formula; space group; case; functional; remark; result
BaCaNdBiO6; P-1; -; hybrid DFT (HSE06); 4f levels left out; computed bandgap energy 3.5 eV
InSbTe3; R3m, No. 160; -; the study of doping limits (r2SCAN+rVV10, against HSE06's band edges); -; "n-type doping limit (E_CBM − EF) -0.14 eV; lowest Fermi level attainable by p-type doping, referenced to the VBM -0.28 eV; doping limit (lesser of n-type and p-type) -0.28 eV"
ordered Hg0.5Cd0.5Te; I-42d, No. 122; -; DFT (r2SCAN); -; ΔHf -0.4 eV/atom
iron aluminum silicide Fe3Al2Si4; Cmcm, No. 63; (1 1 0) surface plane, no spin; DFT (r2SCAN); -; electron work function 4.7 eV
silver selenide Ag2Se; Pnma, No. 62; -; r2SCAN+rVV10; -; "modulus of rigidity (G) 16 GPa; Young's modulus 46 GPa"
L21 MgNi2Sb; -; -; r2SCAN+rVV10; -; bulk modulus 133 GPa
MgInGaO4; Imma; (100) surface; DFT (r2SCAN); -; E_surf 1.5 J/m²
HgZnSe2; P-4m2; (001) surface; the study of adsorption in HSE06 (starting from r2SCAN+rVV10's structures); -; ΔE_ads(CO) at the HSE06 level -0.03 eV
LiCoGa5; P4/mmm; -; DFT (r2SCAN); -; "ρ_calc 6.51 g/cc; energy relative to the most stable decomposition products 36 meV/atom; cohesion energy 3.13 eV/atom; electronic DOS g(EF) 0.34 per eV per atom"
Tl2ZnGeTe4; I-42m, No. 121; -; a search for surface states (r2SCAN); "may differ on a face or cut of like energy; a narrow gap among heavy atoms, without spin-orbit coupling"; "computed band gap narrowing due to unoccupied surface states 0.00 eV; computed band gap narrowing due to occupied surface states 0.00 eV; computed total in-gap energy width of surface states 0.00 eV"
Ce-Ni-Rh compound Ce2NiRh3; R-3m, No. 166; (0001) surface plane; DFT (r2SCAN); -; E_surf 1.6 J/m²
La4Al2O9; P21/c; -; hybrid DFT (HSE06); -; computed smallest direct gap 5.76 eV
MAX-phase Cr2GaN; -; -; DFT (r2SCAN); -; net spin moment 0.0 μB per atom
Y7Al24CrO48; C2; -; HSEsol; -; V/N 10 A^3/atom
Ba3Pt2Zn2As4; C2/m; -; DFT (r2SCAN); -; V/N 24 A^3/atom
CsCl-type ScIr; -; -; r2SCAN, from the Fermi surface; -; direction-averaged plasma frequency 3.62 eV
calcium tungsten oxide CaW3O9; P2_1/m, No. 11; -; r2SCAN+U; -; net spin moment 0.2 μB per atom
vanadium oxide VO; Pmmn, No. 59; (0 1 0) surface plane; the study of adsorption in HSE06+D4 (starting from r2SCAN's structures); -; "ΔE_ads(H2O) at the HSE06-D4 level -0.70 eV; ΔE_ads(NH3) at the HSE06-D4 level -0.83 eV; ΔEad(H2O) − ΔEad(NH3) from D4-corrected HSE06 0.14 eV"
Zr-Cu-Al compound ZrCu5Al7; Imm2, No. 44; -; DFT (r2SCAN); -; ΔHf -0.3 eV/atom
Cd2TeO5; C2/c, No. 15; -; DFT (r2SCAN); -; Young's modulus 101 GPa
lanthanum palladium iodide La2PdI2; R-3m, No. 166; -; r2SCAN+rVV10; -; "ρ_calc 5.98 g/cc; energy relative to the most stable decomposition products 44 meV/atom; cohesion energy 4.44 eV/atom; electronic DOS g(EF) 0.19 per eV per atom"
Lu-Mn-Sn compound LuMnSn2; Pbam, No. 55; -; DFT (r2SCAN); the magnetic order is undecided; "highest magnetic moment on any atom 3.76 Bohr magnetons; saturation magnetic polarisation Js 0.00 T; magnitude of the spin polarisation of the Fermi-level density of states 0.00 %; energy of the lowest non-ferromagnetic order relative to the ferromagnetic state -2 meV per magnetic atom"
V3SeCl7; P3m1, No. 156; -; DFT (r2SCAN); -; V/N 23 A^3/atom
ZrNiIr; Imma; -; DFT (r2SCAN); -; "ρ_calc 12.43 g/cc; energy relative to the most stable decomposition products 40 meV/atom; cohesion energy 6.47 eV/atom; electronic DOS g(EF) 1.05 per eV per atom"
zirconium tin oxide Zr3SnO8; P-1, No. 2; -; hybrid DFT (HSE06); -; computed bandgap energy 4.9 eV
Cs2Cd3Te4; Ibam; -; DFT (r2SCAN); -; ε∞ (r2SCAN) 5.60
CdSiAsP; I2_12_12_1, No. 24; -; hybrid DFT (HSE06); -; computed bandgap energy 1.8 eV
calcium tantalum oxide Ca3Ta2O8; I4_1/a, No. 88; (1 2 1) surface plane; DFT (r2SCAN); -; valence band maximum below the vacuum level 5.9 eV
Ti-Ga compound TiGa2; I4_1/amd, No. 141; (1 1 6) surface plane; DFT (r2SCAN); -; "r²SCAN adsorption energy of H -0.51 eV; r²SCAN adsorption energy of S -2.18 eV; E_ads(H) − E_ads(S) (r2SCAN) 1.67 eV"
Mn-Fe-Al compound MnFeAl4; Cmmm, No. 65; (0 0 1) surface plane; DFT (r2SCAN); -; E_surf 1.2 J/m²
BiSb7Te12; C2/m, No. 12; -; r2SCAN+D4; -; V/N 33 A^3/atom
half-Heusler LiMgP; F-43m, No. 216; -; r2SCAN+rVV10; -; "ρ_calc 1.94 g/cc; energy relative to the most stable decomposition products -91 meV/atom; cohesion energy 3.22 eV/atom"